{"formula": "Cd5Zn3S7Se", "sg": "P3m1", "case": "P replacing S (P_S) (site 5 of 7), 1/21 substitution", "xc": "HSE", "remark": "doubtful: it includes the strain energy of another functional's geometry", "substitution energy [eV]": 2.9}
{"formula": "beta1-Cu3Al", "sg": "Fm-3m", "case": "Ag substituting for Al, 1 in 8", "xc": "r2SCAN+SOC", "remark": "doubtful", "substitution energy [eV]": 1.3}